First-principles data

F on a lattice site (F_Si) in c-silicon (q = +1, F displaced from the lattice site after relaxation) was studied in r²SCAN (remark: rough, as an atom is too loosely held to be harmonic), where its F–Si bond-stretching force constant (closest Si atom among the neighbours of F and of its original site) equals 19.5 eV/Å² and its radial force constant for the 2nd to 4th shortest F–Si contacts (counting Si atoms neighbouring F or its unrelaxed site) equals 0.3 eV/Å².